Simulation summary

At the rev-vdW-DF2 level, Rb2KTlI4 [P2/m, no. 10] (-2.4% uniaxial deformation along [100]) shows a volume of 46.5 Å³/atom.
According to DFT-LDA, ordered Zr0.5Ti0.5N [R-3m, no. 166] has a volume of 10.3 Å³/atom.
According to MACE-MPA-0 (machine-learned potential), Mg2Pb2SnS5 [R3m, no. 160] has a formation energy of -0.81 eV/atom.
According to DFT (PBEsol), CuAgZnTiS4 [I-4, no. 82] has a formation energy of -0.72 eV/atom.